1. gaseous Pt(OH)⁻, singlet, anion of: hydroxoplatinum: ωB97X-D3(BJ) ω_1 (harmonic, 3 modes in ascending order) 598 cm⁻¹, ω_2 (harmonic, 3 modes in ascending order) 903 cm⁻¹, ω_3 (harmonic, 3 modes in ascending order) 3795 cm⁻¹
2. InGaZnO4 [P2/m], vacancy of Ga next to a vacancy of O, with its cations ordered, on the O site with 2 Ga + 2 Zn neighbours at a mean 1.99 Å, net spin 2 μB at charge +1 and 1 μB at charge 0: HSE (remark: one charge is never the lowest (negative U)) (+/0) defect level above the top of the valence band 0.88 eV, (+/0) defect level below the bottom of the conduction band 2.14 eV
3. β-Si3N4(0001) with 6.0 Si-H and 6.0 NH per nm², band of the bend of NH bonded to two Si (mixed with the antisymmetric Si-N stretch of NH bonded to two Si; 9 modes per cell), cell covering 1.5 square nanometres: GGA-PBEsol (remark: such values missed their lab check in r2SCAN+rVV10) intensity-weighted mean harmonic frequency 1109 cm⁻¹
4. amorphous In-Ga-Zn oxide (In:Ga:Zn = 2:1:1), O atom (bonded to 3 In and 1 Zn at 1.93 to 2.34 Å), defect-free, quenched sample 2: r2SCAN with semicore states (remark: such values missed their lab check; a learned potential made the glass) nuclear quadrupole coupling constant C_Q of ¹⁷O -2.04 MHz
5. polar orthorhombic (Pca21) HfO2 with Zr on 50% of the cation sites, stress-free, one quasi-random Hf16Zr16O64 cell, uniform polarization reversal through the tetragonal structure: r2SCAN+rVV10 cell volume per cation at the saddle point 33.55 Å^3, calculated energy band gap (at the transition state) 4.86 eV
6. zinc blende Ga0.75Sc0.25N doped with 4.17% La on the cation sites, cell and ions relaxed to zero stress, single Ga34Sc12La2N48 SQS cell: HSE06 on r2SCAN+rVV10 geometries (remark: not checked against measurements) total energy difference with respect to the wurtzite phase 69.1 meV per formula unit
7. ZrO2 [P42/nmc], Ga substitutional on Zr, atoms exchanged with reservoirs of the pure elements: r2SCAN with HSE06 band edges (remark: not checked against measurements) formation energy with the Fermi level at midgap 5.75 eV, favoured charge state with the Fermi energy at the middle of the band gap -1 e
8. La/Al co-doped SrTiO3 perovskite (1 La replacing Sr and 1 Al replacing Ti per 4 f.u.), lowest-energy site configuration examined, film of (001) orientation biaxially strained to +2%, P1 space group, pseudocubic axes with b ≥ a, single domain at 0 K with the lattice held fixed: r2SCAN+rVV10 with PBEsol's Born charges and ε∞ (remark: this method missed its lab check; functionals disagree on how polar it is; for one orientation of the dopants; the cell is polar, so this may be a frozen ferroelectric's response; omits the quantum motion that keeps real SrTiO3 non-polar) out-of-plane dielectric constant between fields of ±1 MV/cm 51.3, out-of-plane induced polarization at 1 MV/cm (stiffer sense) 4.43 μC cm⁻², out-of-plane Wst at 1 MV/cm (stiffer field polarity) 2.20 J/cm³
9. the aqueous cleavage of the Ge-Ge bond of GeH(GeH3)F-GeH3 (a cluster model of germanium) by F⁻, 3 further explicit waters, etchant at 1 mol/L, associative path: r2SCAN-D4/SMD//B3LYP-D4 (remark: this method missed its lab check) Gibbs free energy of the reactant complex relative to the separated reactants at 25 °C 35.0 kJ/mol, ΔG(INT1, adduct) at 25 °C relative to separated reactants 19.5 kJ/mol, ΔG(separated reactants → H-transfer TS3) at 25 °C 111.2 kJ/mol, ΔG(separated reactants → product complex) at 25 °C 14.0 kJ/mol
10. bimolecular gas-phase exchange BBr3 + AlCl3 → BBr2Cl + AlBrCl2: ωB97M-V//ωB97X-D3(BJ) Eckart transmission coefficient for the highest-energy transition state at 100 °C 1, Eckart transmission coefficient for the highest-energy transition state at 200 °C 1, Eckart transmission coefficient for the highest-energy transition state at 300 °C 1, Eckart transmission coefficient for the highest-energy transition state at 400 °C 1
11. Pt_Pd in a penta-PdSe2 single layer without substrate: HSE preferred charge state when the Fermi level lies at the middle of the band gap 0.00 e, sole stable charge state 0.00 e
12. RbAu5 [P6/mmm], r2SCAN-relaxed structure: LAK + Boltzmann transport with a constant mean free path (remark: the same calculation in r2SCAN missed its lab check; a component's sign depends on the scattering that is assumed) weak-field ordinary Hall coefficient at 295 K with the magnetic field along the a axis -0.687 ×10⁻¹⁰ m³/C, low-field ordinary RH (295 K, H ∥ c) -1.58 ×10⁻¹⁰ m³/C, orientation-averaged normal Hall coefficient at 295 K (low field, negative for n-type conduction) -0.986 ×10⁻¹⁰ m³/C